| Formula | Symmetry | Functional | Result |
|---|---|---|---|
| LaYNb$_{2}$O$_{8}$ | C2 | PBEsol | mean electron effective mass 1.25 electron masses |
| Ca3Tl2Cd | P-3m1 | PBEsol | density 6.483 g/cm³; mean distance to the nearest neighbour 3.268 Å; lattice constant a 5.369 Å; lattice constant c 6.581 Å; mean distance from Tl to its 8 nearest neighbours 3.287 Å; mean distance from Cd to its 8 nearest neighbours 3.292 Å |